Simulation summary

Formula & Symmetry & System & Functional & Result \\
\hline
Hf4Bi2SbP & P-3m1 & Zr substituting for Hf (3-fold site), 25% Zr & mTASK & DOS near E$_F$ (about ±0.4 eV) 0.266 states/eV per atom \\
cubic InTi$_3$ & #221 & - & TM & DOS near E$_F$ (about ±0.4 eV) 1.302 states/eV per atom \\
tetragonal MoNb$_4$W$_5$ & #123 & Ta atom occupying a Nb lattice site ($\mathrm{Ta_{Nb}}$) (site 1 of 2), 25% Ta & PBEsol & DOS near E$_F$ (about ±0.4 eV) 0.564 states/eV per atom \\
CoO$_2$Pt delafossite & - & Ca atom occupying a Pt lattice site ($\mathrm{Ca_{Pt}}$), 14.3% Ca & r²SCAN+SOC & DOS near E$_F$ (about ±0.4 eV) 0.123 states/eV per atom \\
tetragonal Pd$_5$Zr$_3$ & #123 & Au atom occupying a Pd lattice site ($\mathrm{Au_{Pd}}$) (site 2 of 3), 1 in 20 & vdW-DF2 & DOS near E$_F$ (about ±0.4 eV) 0.645 states/eV per atom \\
hexagonal tantalum disilicide & - & Sb atom occupying a Ta lattice site ($\mathrm{Sb_{Ta}}$), 16.7% Sb & LDA & DOS near E$_F$ (about ±0.4 eV) 0.272 states/eV per atom \\
hexagonal CaP$_4$Ru$_6$ & #187 & S atom occupying a P lattice site ($\mathrm{S_{P}}$) (9-fold site), 1 in 12 & PBEsol & DOS near E$_F$ (about ±0.4 eV) 0.544 states/eV per atom \\
TaSnS2Se2 & P-1 & - & vdW-DF2 & DOS near E$_F$ (about ±0.4 eV) 0.337 states/eV per atom \\
tetragonal CrPPdPt$_4$ & #123 & Ga atom occupying a Pt lattice site ($\mathrm{Ga_{Pt}}$), 1 in 16 & r²SCAN & DOS near E$_F$ (about ±0.4 eV) 0.586 states/eV per atom; spin polarisation in the vicinity of the Fermi level 64.41 %; net spin magnetic moment per cell 15.49 μ_B; maximum spin magnetic moment on a single atom 3.562 μ_B \\
L21 AlCu$_2$Hf & - & - & PBEsol & DOS near E$_F$ (about ±0.4 eV) 0.299 states/eV per atom \\
rhombohedral Al$_2$Au$_3$ & #166 & neutral Al-on-Au antisite ($\mathrm{Al_{Au}}$) (12-fold site), 35-atom cell & r²SCAN+SOC & DOS near E$_F$ (about ±0.4 eV) 0.325 states/eV per atom \\
AlB2-type zirconium boride & - & Al atom occupying a Zr lattice site ($\mathrm{Al_{Zr}}$), 1 in 8 & v2-sregTM & DOS near E$_F$ (about ±0.4 eV) 0.101 states/eV per atom \\
WMoIr3Co3 & P-6m2 & Mn substituting for Co, 1 in 9 & PBEsol & DOS near E$_F$ (about ±0.4 eV) 0.779 states/eV per atom; spin polarisation in the vicinity of the Fermi level 1.03 %; net spin magnetic moment per cell 1.61 μ_B; maximum spin magnetic moment on a single atom 0.397 μ_B \\
CaCuO2 & P4/mmm & Nb substituting for Cu, 1 in 8 & PBEsol & DOS near E$_F$ (about ±0.4 eV) 0.195 states/eV per atom \\
trigonal C$_3$NbTa$_5$ & #156 & - & HSE06 & DOS near E$_F$ (about ±0.4 eV) 0.209 states/eV per atom \\
Ag5SnSe6 & C2/m & neutral Ag vacancy (site 1 of 3), 36-atom cell & r²SCAN+rVV10 & DOS near E$_F$ (about ±0.4 eV) 0.428 states/eV per atom \\